Mg6Ir in Cmcm, No. 63 / DFT (PBEsol) / net magnetization 0.00 Bohr magnetons per atom
Sc2SiSe4 in Fd-3m, No. 227 / r²SCAN+rVV10 / net magnetization 0.00 Bohr magnetons per atom